Calculated properties

1. CsBaIrH6 (space group F-43m, No. 216): r²SCAN atomic volume 16.3 Å³/atom